Formula; Symmetry; System; Method; Remark; Result; experimental value
Rb₂SnI₆; Fm3̄m; -; DFT (PBEsol); -; heat of formation -1.08 eV atom⁻¹; -
ZrMn₄Al₈; I4/mmm; -; PET-OMat-S (machine-learned potential); -; bulk modulus K 124 GPa; -
Ba₂Li₂CS; P6̄m2; -; DFT (PBEsol); -; average volume per atom 21.4 Å³ per atom; -
TiTaC₂; P2/m; -; DFT (r2SCAN); -; average distance between Ta and its 6 nearest neighbours 2.210 Å; -
Zr₂Ni; I4/mcm; -; DFT (r2SCAN); -; DOS near EF (about ±0.4 eV) 0.948 states/eV per atom; -
V2WGe6; C222; -; PET-OMAD-S (machine-learned potential); without LO-TO splitting; maximum zone-center phonon frequency (no LO-TO splitting) 282 cm-1; -
Na₃LiAl₄O₈; C2; V_Na (q = 0) center (site 2 of 2), 32-atom supercell; DFT (PBEsol); -; "calculated largest energy gap near the Fermi level 3.900 eV; calculated highest occupied to lowest unoccupied eigenvalue gap 0.000 eV"; -
NiAs-type TiS; -; (101̄0) surface, 13.8 Å slab; DFT (r2SCAN); -; calculated E_gap 0.00 eV; -
Al₃NPAs; Imm2; (010) surface, 5.5 Å slab; DFT (PBEsol); -; work function Φ 4.75 eV; -
zinc-blende GaP; F-43m; neutral P-on-Ga antisite, 32-atom cell; HSE06@PBE; -; "calculated largest energy gap near the Fermi level 0.990 eV; calculated highest occupied to lowest unoccupied eigenvalue gap 0.461 eV"; GaP (F-43m): band gap 2.25 eV (p-type)
CoPtNi; P4/nmm; (100) surface, 3.9 Å slab; DFT (PBEsol); -; work function Φ 4.82 eV; -
beta-MoTe₂; -; two-dimensional (2D) nanosheet, number of layers: 2; PBE+D3(BJ); -; cleaving energy 0.61 J m⁻²; -
B4 MgO; -; (112̄0) surface, 9.9 Å slab; DFT (r2SCAN); doubtful: it includes the strain energy of another functional's geometry; γ_surf 1.57 J m⁻²; MgO (Fm-3m): mean surface energy 1 J/m² (298 K)
SrCuO₂; Cmcm; -; PBE+D3(BJ); -; DOS near EF (about ±0.4 eV) 0.187 states/eV per atom; -
GeO₂; -; (001)-oriented film, around 7 Å in thickness; DFT (PBEsol); -; ionization potential 7.03 eV; -
monoclinic HfO₂; P2₁/c; N_O center (4-fold site), with 12.5% nitrogen; r2SCAN+rVV10; -; "total spin moment ms of the cell 1 Bohr magnetons; maximum local spin moment 0.516 Bohr magnetons"; -
WCr2P3; P-6m2; -; MACE-MPA-0 (machine-learned potential); -; average volume per atom 12.8 Å³ per atom; -
B2 ScAg; Pm3̄m; Mg_Ag center, substituted fraction x = 1/16; DFT (r2SCAN); -; "cell parameter a 3.427 Å; average bond length at the dopant site (8 nearest neighbors) 3.035 Å; ΔV_atom/V_atom 0.770 %"; -
hcp Hf; -; -; DFT (PBEsol); -; DOS near EF (about ±0.4 eV) 0.889 states/eV per atom; -
GaInO₃; R3̄; (0001) surface, 4.7 Å slab; DFT (r2SCAN); -; CBM depth below vacuum 3.58 eV; -
CdZnCl₄; C2/m; -; PET-OMat-S+D3(BJ) (machine-learned potential); -; "arithmetic mean of the Voigt and Reuss shear moduli 10.13 GPa; Hill-averaged Young's modulus 26.38 GPa"; -
aragonite-type SrCO₃; -; (001) surface, 16.8 Å slab; PBEsol+D3(BJ); -; ionization potential 4.09 eV; -
PbPd₂As₂; P4/nmm; Pb_Pd (q = 0) center (5-fold site), 30-atom supercell; SCAN; -; DOS near EF (about ±0.4 eV) 0.398 states/eV per atom; -
SnGeSeTe; R3m; (112̄0) surface, 6.4 Å slab; DFT (PBE); -; γ_surf 0.31 J m⁻²; -
SnPbSSe; -; two-dimensional (2D) nanosheet; DFT (PBEsol); -; ionization potential 4.20 eV; -
rutile VO₂; P4₂/mnm; -; DFT (r2SCAN); -; "DOS near EF (about ±0.4 eV) 0.468 states/eV per atom; spin polarization near EF 99.61 %; maximum local spin moment 0.902 Bohr magnetons"; -
YFeNiSi₂; I4̄m2; -; PET-OMat-S (machine-learned potential); -; "elastic constant C44 104.0 GPa; polycrystalline Poisson's ratio ν (Hill average) 0.234; vL (polycrystal) 6.712 km s⁻¹; polycrystalline transverse sound velocity 3.955 km s⁻¹; Debye temperature derived from elastic moduli 531.5 K"; -
Pb3ZrTi2O9; Cm; neutral O vacancy (site 5 of 6), 30-atom cell, from the pure elements; DFT (PBEsol); -; defect formation energy 5.01 eV; -
Ni₂FePt; P4/mmm; -; MACE-MPA-0 (machine-learned potential); -; average volume per atom 12.5 Å³ per atom; -
hexagonal Li₃P; P6₃/mmc; (101̄0) surface, 3.6 Å slab; DFT (PBE); -; ionization potential 3.06 eV; -
zinc-blende AlAs; F-43m; -; HSE06+D3(BJ); -; calculated Eg^dir 2.633 eV; smallest direct gap 2.95 eV (zincblende, 300 K)
TiNbGe₄; F222; Ta_Ti center, with 16.7% tantalum; DFT (r2SCAN); -; DOS near EF (about ±0.4 eV) 0.340 states/eV per atom; -